1. Ga8P7As in F-43m: HISS computed bandgap energy 2.37 eV
2. tetragonal MgCdGe2As4 in I-4: HSE06 computed bandgap energy 1.03 eV